Calculated properties

TaNiP (P-62m) by DFT-r2SCAN → mean atomic volume 12.8 Å3/atom
Rb₃K₅Be₈O₁₂ (P1) by r²SCAN+rVV10 → mean atomic volume 14.2 Å3/atom
SrLaFeO4 (I4mm) by r²SCAN+U → mean atomic volume 13.6 Å3/atom
LiRh4S8 (P-3m1) by DFT-r2SCAN → mean atomic volume 17.2 Å3/atom
TiPtAl₂ (Cmcm) by DFT-r2SCAN → mean atomic volume 16.1 Å3/atom
Lu₃YAc₄O₁₂ (P1̄) by DFT-r2SCAN → mean atomic volume 15.5 Å3/atom
UAsP (P4/nmm) by DFT-r2SCAN → mean atomic volume 20.6 Å3/atom
CaDyScSe₄ (P2/m) by r²SCAN+rVV10 → mean atomic volume 26.9 Å3/atom
Y₆FeTe₂ (P6̄2m) by DFT-PBE → mean atomic volume 26.9 Å3/atom
PdPbSn (Cmce), no spin by DFT-r2SCAN → mean atomic volume 23.2 Å3/atom
europium hydride chloride (EuHCl) (R3̄m) by DFT-PBE → mean atomic volume 24.9 Å3/atom
Ag₂MnTe₂ (Ibam) by r²SCAN+rVV10 → mean atomic volume 23.3 Å3/atom
GaO (Imm2) by DFT-r2SCAN → mean atomic volume 15.3 Å3/atom
YCoC₂H (Amm2) by DFT-PBE → mean atomic volume 9.9 Å3/atom
W₂Ni₃Si (R3̄m) by DFT-PBE → mean atomic volume 12.3 Å3/atom
SrLu₂O₂F₄ (P2₁/c) by r²SCAN+rVV10 → mean atomic volume 13.8 Å3/atom